Na substituting for As (NaAs) in α-As<sub>2</sub>Te<sub>3</sub> (C2/m) (4i lattice site bonded to 3 Te, mean bond length 2.66 Å, formation energies referenced to the elements in their standard phases) was studied in r2SCAN+rVV10 with HSE06 band edges (remark: a lower state may be missing; not checked against measurements), where its E<sub>form</sub> (E<sub>F</sub> at midgap) equals -1.14 eV and its ground-state defect charge for E<sub>F</sub> − E<sub>V</sub> = E<sub>g</sub>/2 equals -2 e. Na on Zr's site in HfZrO4 (P-1) (an ordered alloy, with the pure elements as reservoirs) was studied in r2SCAN with HSE06 band edges (remark: an unsure finite-size correction; not checked against measurements), where its E<sub>form</sub> (E<sub>F</sub> at midgap) equals 7.72 eV and its ground-state defect charge for E<sub>F</sub> − E<sub>V</sub> = E<sub>g</sub>/2 equals -3 e. In substituting for Zr (InZr) in t-ZrO<sub>2</sub> (each chemical potential set to the energy per atom of the pure element) was studied in r2SCAN with HSE06 band edges (remark: not checked against measurements), where its E<sub>form</sub> (E<sub>F</sub> at midgap) equals 6.22 eV and its ground-state defect charge for E<sub>F</sub> − E<sub>V</sub> = E<sub>g</sub>/2 equals -1 e. Zn substituting for Ga (ZnGa) in GaN (each chemical potential set to the energy per atom of the pure element) was studied in rev-vdW-DF2 with HSE06 band edges (remark: not checked against measurements), where its E<sub>form</sub> (E<sub>F</sub> at midgap) equals 1.72 eV and its ground-state defect charge for E<sub>F</sub> − E<sub>V</sub> = E<sub>g</sub>/2 equals -1 e. Within rev-vdW-DF2 with HSE06 band edges, interstitial Fe (Fe<sub>i</sub>) in ZnSe (each chemical potential set to the energy per atom of the pure element) (remark: a lower state may be missing; not checked against measurements) is found to have an E<sub>form</sub> (E<sub>F</sub> at midgap) of 2.52 eV and a ground-state defect charge for E<sub>F</sub> − E<sub>V</sub> = E<sub>g</sub>/2 of 1 e. C substituting for As (CAs) in monoclinic As<sub>2</sub>Se<sub>3</sub> (4e site, 3 × Se at avg. 2.42 Å, all Δμ = 0 vs. the pure elements) was studied in r2SCAN+rVV10 with HSE06 band edges (remark: not checked against measurements), where its E<sub>form</sub> (E<sub>F</sub> at midgap) equals 3.16 eV and its ground-state defect charge for E<sub>F</sub> − E<sub>V</sub> = E<sub>g</sub>/2 equals 0.00 e. Li on Ga's site in zinc-blende GaAs (F-43m) (with the pure elements as reservoirs) was studied in r2SCAN with HSE06 band edges (remark: not checked against measurements), where its E<sub>form</sub> (E<sub>F</sub> at midgap) equals 0.75 eV and its ground-state defect charge for E<sub>F</sub> − E<sub>V</sub> = E<sub>g</sub>/2 equals -2 e. Interstitial O in zinc-blende InAs (F-43m) (with the pure elements as reservoirs) was studied in rev-vdW-DF2 with HSE06 band edges (remark: a lower state may be missing; not checked against measurements), where its E<sub>form</sub> (E<sub>F</sub> at midgap) equals -0.80 eV and its ground-state defect charge for E<sub>F</sub> − E<sub>V</sub> = E<sub>g</sub>/2 equals 0.00 e. Within rev-vdW-DF2 with HSE06 band edges, Sb substituting for P (SbP) in zinc-blende BP (F-43m) (each chemical potential set to the energy per atom of the pure element) (remark: not checked against measurements) is found to have an E<sub>form</sub> (E<sub>F</sub> at midgap) of 2.71 eV and a ground-state defect charge for E<sub>F</sub> − E<sub>V</sub> = E<sub>g</sub>/2 of 0.00 e. Within rev-vdW-DF2 with HSE06 band edges, Y substituting for In (YIn) in InN (each chemical potential set to the energy per atom of the pure element) (remark: an unsure finite-size correction; not checked against measurements) is found to have an E<sub>form</sub> (E<sub>F</sub> at midgap) of -3.09 eV and a ground-state defect charge for E<sub>F</sub> − E<sub>V</sub> = E<sub>g</sub>/2 of 0.00 e. Substitutional S (SSi) in Si (each chemical potential set to the energy per atom of the pure element) was studied in r2SCAN with HSE06 band edges (remark: not checked against measurements), where its E<sub>form</sub> (E<sub>F</sub> at midgap) equals 1.21 eV and its ground-state defect charge for E<sub>F</sub> − E<sub>V</sub> = E<sub>g</sub>/2 equals 1 e. Within HSE06, interstitial H (H<sub>i</sub>) in alpha-TeO<sub>2</sub> (each chemical potential set to the energy per atom of the pure element) (remark: not checked against measurements) is found to have an E<sub>form</sub> (E<sub>F</sub> at midgap) of -0.21 eV, a ground-state defect charge for E<sub>F</sub> − E<sub>V</sub> = E<sub>g</sub>/2 of 1 e, an E<sub>form</sub> at the VBM (q = +1) of -2.32 eV and an E<sub>form</sub> at the VBM (q = -1) of 3.58 eV. Interstitial Mn in ZnInGaO4 (R3m) (with the pure elements as reservoirs) was studied in r2SCAN with HSE06 band edges (remark: a lower state may be missing; an unsure finite-size correction; the guest may have taken a host atom's site; not checked against measurements), where its E<sub>form</sub> (E<sub>F</sub> at midgap) equals -1.26 eV and its ground-state defect charge for E<sub>F</sub> − E<sub>V</sub> = E<sub>g</sub>/2 equals 3 e. Li substituting for Si (LiSi) in 4H-SiC (substitutional 2a site bonded to 4 C, mean bond length at the site 1.88 Å, atoms exchanged with the pure elemental phases) was studied in r2SCAN with HSE06 band edges (remark: not checked against measurements), where its E<sub>form</sub> (E<sub>F</sub> at midgap) equals 5.20 eV and its ground-state defect charge for E<sub>F</sub> − E<sub>V</sub> = E<sub>g</sub>/2 equals -1 e. Within r2SCAN with HSE06 band edges, Al substituting for C (AlC) in Si<sub>2</sub>CN<sub>4</sub> (Aea2) (each chemical potential set to the energy per atom of the pure element) (remark: not converged with the cell's size; not checked against measurements) is found to have an E<sub>form</sub> (E<sub>F</sub> at midgap) of 1.76 eV and a ground-state defect charge for E<sub>F</sub> − E<sub>V</sub> = E<sub>g</sub>/2 of -1 e. Within HSE06, Mg on Li's site in ferroelectric LiNbO3 (R3c) (with the pure elements as reservoirs) (remark: not checked against measurements) is found to have an E<sub>form</sub> (E<sub>F</sub> at midgap) of -1.97 eV, a ground-state defect charge for E<sub>F</sub> − E<sub>V</sub> = E<sub>g</sub>/2 of 1 e, an E<sub>form</sub> at the VBM (q = +1) of -4.58 eV and an E<sub>form</sub> at the VBM (q = 0) of 0.14 eV. Vanadium substituting for Ti in anatase TiO<sub>2</sub> (I4<sub>1</sub>/amd) (each chemical potential set to the energy per atom of the pure element) was studied in rev-vdW-DF2 with HSE06 band edges (remark: not checked against measurements), where its E<sub>form</sub> (E<sub>F</sub> at midgap) equals 1.61 eV and its ground-state defect charge for E<sub>F</sub> − E<sub>V</sub> = E<sub>g</sub>/2 equals 1 e. Within HSE06, B substituting for O (BO) in o-HfO<sub>2</sub> (Pca2<sub>1</sub>) (4a site coordinated by 3 Hf and 1 O, average neighbour distance 2.21 Å, with elemental reservoirs) (remark: an unsure finite-size correction; not checked against measurements) is found to have an E<sub>form</sub> (E<sub>F</sub> at midgap) of 5.64 eV, a ground-state defect charge for E<sub>F</sub> − E<sub>V</sub> = E<sub>g</sub>/2 of 5 e and an E<sub>form</sub> at the VBM (q = +5) of -9.54 eV. Within r2SCAN with HSE06 band edges, interstitial Ta (Ta<sub>i</sub>) in YAG (Al<sub>5</sub>Y<sub>3</sub>O<sub>12</sub>) (Ia-3d) (each chemical potential set to the energy per atom of the pure element) (remark: a lower state may be missing; an unsure finite-size correction; not checked against measurements) is found to have an E<sub>form</sub> (E<sub>F</sub> at midgap) of 3.99 eV and a ground-state defect charge for E<sub>F</sub> − E<sub>V</sub> = E<sub>g</sub>/2 of 4 e. Y on Al's site in Al7BN8 (Cm) (an ordered alloy, on the 4b site with 4 N neighbours at a mean 1.90 Å, in the growth that favours it most, with chemical potentials relative to the elements of -1.6 eV for Y and -0.94 eV for Al) was studied in r2SCAN with HSE06 band edges (remark: the host itself is unstable; the chemical potentials are unsure; not converged with the cell's size; not checked against measurements), where its E<sub>form</sub> (E<sub>F</sub> at midgap) equals 2.11 eV. Within rev-vdW-DF2 with HSE06 band edges, interstitial Zn (Zn<sub>i</sub>) in GaSb (each chemical potential set to the energy per atom of the pure element) (remark: an unsure finite-size correction; a lower state may be missing; not checked against measurements) is found to have an E<sub>form</sub> (E<sub>F</sub> at midgap) of 1.71 eV and a ground-state defect charge for E<sub>F</sub> − E<sub>V</sub> = E<sub>g</sub>/2 of 0.00 e. Br on O's site in Zn2SnO4 (P4122) (on the 8d site with 3 Zn + 1 Sn neighbours at a mean 2.04 Å, with the pure elements as reservoirs) was studied in HSE06 (remark: not checked against measurements), where its E<sub>form</sub> (E<sub>F</sub> at midgap) equals 2.13 eV, its ground-state defect charge for E<sub>F</sub> − E<sub>V</sub> = E<sub>g</sub>/2 equals 1 e and its E<sub>form</sub> at the VBM (q = +1) equals 0.47 eV. As substituting for Al (AsAl) in Al<sub>7</sub>ScN<sub>8</sub> (Cm) (alloy with ordered site occupancy, 2a crystallographic site with 4 adjacent nitrogen atoms, 1.91 Å away on average, μ<sub>i</sub> set to the energy per atom of each pure element) was studied in r2SCAN with HSE06 band edges (remark: not checked against measurements), where its E<sub>form</sub> (E<sub>F</sub> at midgap) equals 5.31 eV and its ground-state defect charge for E<sub>F</sub> − E<sub>V</sub> = E<sub>g</sub>/2 equals 2 e. Interstitial Cu (Cu<sub>i</sub>) in alpha-quartz SiO<sub>2</sub> (each chemical potential set to the energy per atom of the pure element) was studied in rev-vdW-DF2 with HSE06 band edges (remark: a lower state may be missing; not checked against measurements), where its E<sub>form</sub> (E<sub>F</sub> at midgap) equals 2.14 eV and its ground-state defect charge for E<sub>F</sub> − E<sub>V</sub> = E<sub>g</sub>/2 equals 1 e. Within r2SCAN with HSE06 band edges, As on La's site in hexagonal La2O3 (P-3m1) (with the pure elements as reservoirs) (remark: not checked against measurements) is found to have an E<sub>form</sub> (E<sub>F</sub> at midgap) of 6.31 eV and a ground-state defect charge for E<sub>F</sub> − E<sub>V</sub> = E<sub>g</sub>/2 of 0.00 e. Within HSE06, Ni substituting for Ga (NiGa) in β-Ga<sub>2</sub>O<sub>3</sub> (C2/m) (4i lattice site bonded to 6 O, mean bond length 2.00 Å, formation energies referenced to the elements in their standard phases) (remark: a hybrid suits this metal reservoir poorly; not checked against measurements) is found to have an E<sub>form</sub> (E<sub>F</sub> at midgap) of 2.40 eV, a ground-state defect charge for E<sub>F</sub> − E<sub>V</sub> = E<sub>g</sub>/2 of -1 e, an E<sub>form</sub> at the VBM (q = +1) of 1.68 eV, an E<sub>form</sub> at the VBM (q = 0) of 2.74 eV and an E<sub>form</sub> at the VBM (q = -1) of 4.51 eV. Within r2SCAN with HSE06 band edges, interstitial Zn (Zn<sub>i</sub>) in β-Si<sub>3</sub>N<sub>4</sub> (P6<sub>3</sub>/m) (each chemical potential set to the energy per atom of the pure element) (remark: a lower state may be missing; not checked against measurements) is found to have an E<sub>form</sub> (E<sub>F</sub> at midgap) of 4.04 eV and a ground-state defect charge for E<sub>F</sub> − E<sub>V</sub> = E<sub>g</sub>/2 of 1 e. Within rev-vdW-DF2 with HSE06 band edges, I substituting for Te (ITe) in rhombohedral GeTe (each chemical potential set to the energy per atom of the pure element) (remark: not checked against measurements) is found to have an E<sub>form</sub> (E<sub>F</sub> at midgap) of 0.45 eV and a ground-state defect charge for E<sub>F</sub> − E<sub>V</sub> = E<sub>g</sub>/2 of 1 e. Interstitial Na (Na<sub>i</sub>) in 2H-WSe<sub>2</sub> (P6<sub>3</sub>/mmc) (each chemical potential set to the energy per atom of the pure element) was studied in r2SCAN+rVV10 with HSE06 band edges (remark: a lower state may be missing; not checked against measurements), where its E<sub>form</sub> (E<sub>F</sub> at midgap) equals -0.03 eV and its ground-state defect charge for E<sub>F</sub> − E<sub>V</sub> = E<sub>g</sub>/2 equals 1 e. La substituting for Ge (LaGe) in zinc-blende GeSi (each chemical potential set to the energy per atom of the pure element) was studied in r2SCAN with HSE06 band edges (remark: not converged with the cell's size; not checked against measurements), where its E<sub>form</sub> (E<sub>F</sub> at midgap) equals 2.35 eV and its ground-state defect charge for E<sub>F</sub> − E<sub>V</sub> = E<sub>g</sub>/2 equals -1 e. Interstitial Co (Co<sub>i</sub>) in AlSb (each chemical potential set to the energy per atom of the pure element) was studied in rev-vdW-DF2 with HSE06 band edges (remark: a lower state may be missing; not checked against measurements), where its E<sub>form</sub> (E<sub>F</sub> at midgap) equals 2.09 eV and its ground-state defect charge for E<sub>F</sub> − E<sub>V</sub> = E<sub>g</sub>/2 equals 1 e. P substituting for Mg (PMg) in rutile MgF<sub>2</sub> (P4<sub>2</sub>/mnm) (each chemical potential set to the energy per atom of the pure element) was studied in rev-vdW-DF2 with HSE06 band edges (remark: not checked against measurements), where its E<sub>form</sub> (E<sub>F</sub> at midgap) equals 7.29 eV and its ground-state defect charge for E<sub>F</sub> − E<sub>V</sub> = E<sub>g</sub>/2 equals 1 e.